gaseous GeS, name: germanium monosulfide; ωB97M-V without VV10//ωB97X-D3(BJ); dipole moment 2.37 D
gaseous MoF5(NEt2); PBE0-D3(BJ); dipole moment 6.43 D; HOMO energy -8.27 eV; calculated HOMO-LUMO gap 3.81 eV; zero-point energy 397.7 kJ/mol; standard entropy at 298 K 493 J/(mol K); harmonic wavenumber of the strongest infrared band 698 cm-1
an isolated pair of neutral Ru and I atoms, lowest electronic state found, positive if the I end is positive; scalar-relativistic r²SCAN; dipole moment (1.4 Å apart) 0.18 D; dipole moment (1.5 Å apart) -0.12 D; dipole moment (1.6 Å apart) -1.05 D; dipole moment (1.8 Å apart) -1.39 D; dipole moment (2 Å apart) -1.83 D; dipole moment (2.2 Å apart) -2.48 D
gaseous TiCpMe3, name: (cyclopentadienyl)trimethyltitanium; ωB97M-V without VV10//ωB97X-D3(BJ); dipole moment 1.25 D
gaseous TeBr4, name: tellurium tetrabromide; ωB97M-V without VV10//ωB97X-D3(BJ); dipole moment 0.07 D
gaseous BOF2, name: difluorooxoboron; ωB97M-V without VV10//ωB97X-D3(BJ); dipole moment 0.08 D
gaseous GeCl, name: chlorogermylidyne radical; ωB97M-V without VV10//ωB97X-D3(BJ); dipole moment 1.80 D
gaseous PMe2(NHMe); PBE0-D3(BJ); dipole moment 1.55 D; HOMO energy -6.36 eV; calculated HOMO-LUMO gap 6.15 eV; zero-point energy 341.7 kJ/mol; standard entropy at 298 K 359 J/(mol K); harmonic wavenumber of the strongest infrared band 3004 cm-1